First-principles data

compound  space group  system  method  remark  result
C_O with added H near the a-Al2O3/a-InGa3Zn2O8 interface  -  at a depth of 5.9 Å in amorphous InGa3Zn2O8 from interface 1  TASK  one site in one model; a metastable level in HSE06; the glass itself may hold the carrier; the same calculation in HSE06 missed its lab check  Et − Ev (+2/+1), a-InGa3Zn2O8 1.76 eV
Ga_Sn paired with an adjacent V_S in unsupported monolayer 1T-SnS2  -  -  rev-vdW-DF2  such values missed their lab check  double donor level (2+/1+) above Ev -0.88 eV; double donor level (2+/1+) below Ec 2.36 eV; (+2/+1) charge transition level relative to the vacuum level -7.82 eV; donor level (1+/0) above Ev 1.09 eV; donor level (1+/0) below Ec 0.40 eV; (+1/0) charge transition level relative to the vacuum level -5.86 eV
reaction Ir(Me-amd)(CO)2(g) + 1/2 O3(g) → Ir(s) + CH3NC(CH3)NCH2(g) + 2 CO(g) + 1/2 O2(g) + 1/2 H2O(g)  -  Me-amd: N,N'-dimethylacetamidinate  CCSD(T) with measured sublimation enthalpies  -  heat of reaction at 298 K (ΔH) -0.03 eV
2H-AlN  -  point defect Sb_N, M_tot = 1 μ_B at q = +1, M_tot = 0 μ_B at q = 0  HSE06 hybrid DFT  the carrier changes its orbital on the way; such barriers missed their lab check, and real ones can be far lower  Marcus barrier for valence-band hole capture by the 0 charge state 0.51 eV
the reaction SiH(CH3)3* → SiH(CH3)2* + CH3* on Ru(0001) precovered with 11.8 F per nm²  -  1.02 nm² cell  r2SCAN+rVV10//rev-vdW-DF2  the same calculation in rev-vdW-DF2 missed its lab check on clean surfaces' barriers; only an estimate, as no saddle converged; the clean surface's value is doubtful  difference in gas-referenced transition-state energy between the covered and clean surfaces (covered − clean) 0.72 eV
C(100)-(2×1):H diamond, one H per dimer atom, loaded with 3.0 adsorbed HF per nm²  -  1.01 nm² surface cell  r2SCAN+rVV10  a rebuilt layer, which a real surface needn't reach; from a provisional projection  mean ICOHP per H-F bond, added H with 1 F neighbors -9.21 eV; mean ICOBI per H–F bond, added H with 1 F neighbors 0.64
BN  F-43m  Mg_B-C_B associate, charge -1, spin 1/2, about C1 symmetry, nucleus: N with 3 B at 1.49 to 1.50 Å, 2.09 Å from the atom with the most spin  DD-PBE0 on HSE06 geometries  this charge is never the stable one  ¹⁴N Fermi contact hyperfine constant 72.2 MHz; axial part b of the ¹⁴N hyperfine interaction (A∥ = a_iso + 2b) 9.95 MHz; ¹⁴N quadrupole coupling constant e²qQ/h -1.67 MHz; Voronoi atomic spin population ρ 0.178 electrons
vapor-phase ligand metathesis of SnCl2 with SiF4 giving SnClF and SiClF3  -  -  PW6B95-D3(BJ)//ωB97X-D3(BJ)  not checked against measurements  heat of reaction ΔH at 298 K 77.7 kJ mol⁻¹
Si(100)-(2×1):Cl (one Cl per dimer atom) after exchange of 3.4 Cl per nm² for F  -  one impact of a neutral 25 eV Ar atom, 0° incidence (along the normal), aimed 0.1 Å from the top Si atom, passing an F 1.5 Å above the top at 0.58 Å and an Si at the top at 0.10 Å, slab temperature 0 K, depths from the uppermost host atom, positive into the slab  r2SCAN molecular dynamics  one trajectory, not a mean  Ek(slab) after 343 fs 7.67 eV; Ek(slab) after 469 fs 5.55 eV
α-quartz SiO2  P3221  K_i-Al_Si associate, minimum-energy configuration at every charge state  r2SCAN meta-GGA  depends on the cell's size; one charge would lose its carrier to a band; not checked against measurements  ∂(ε(+1/0) − E_VBM)/∂P 12 meV/GPa; d[EC − ε(+1/0)]/dP 81 meV/GPa
initially bare TiN(100), then modified (N replaced by 3 F: 1.4 per nm²)  -  recoil ejection of Ti from the surface, kick along the outward normal to the Ti atom, which has 4 Ti-N and 1 Ti-F bonds to the surface and lies 2.04 Å below the highest atom, 0.71 nm² cell at 0 K, one trajectory after a recoil of 9.235 eV  r2SCAN molecular dynamics  -  rise in potential energy 87.82 fs into the simulation 7.03 eV; rise in potential energy 107.47 fs into the simulation 7.22 eV; rise in potential energy 132.73 fs into the simulation 7.58 eV; rise in potential energy 160.8 fs into the simulation 7.50 eV
amorphous HfO2 surface with F at an areal density of 6.7 atoms/nm²  -  Al atom (bonded to 3 Cl, and to F of the surface) of intact adsorbed AlCl3, adsorbate coverage of 0.84 per nm²  HSE06 ΔSCF on r2SCAN+rVV10 geometries  not checked against measurements; one small patch, and a learned potential made the glass; the surface is metastable, as it has a lower form  ΔBE(Al 2p3/2) vs. gas-phase AlCl3 (reference Al bonded to 3 Cl) -0.85 eV